Simulation summary

C4H10 in P21/c, at 4 GPa by r2SCAN+D3(BJ) (remark: doubtful) => harmonic mean of the directional hole effective masses 1.737 m_e
Al3 Ga1 In1 N7 Y2 in No. 8 by DFT (PBEsol) (remark: doubtful) => harmonic mean of the directional hole effective masses 2.062 m_e